CHGNet 0.3.0 (machine-learned potential) gives HfTaTi2O8 [Pmmm] (+1% biaxial strain in the (001) plane, other dimensions held) a total energy per atom referenced to zero strain of 3.726 meV atom⁻¹ and an average in-plane stress (σ_xx + σ_yy)/2 (tensile > 0) of 5.005 GPa.
PBE+D3(BJ) predicts that SnHgSe2 [Cm, #8] has a min. optical phonon freq. at Γ (imag. as negative) of 36.07 cm^-1.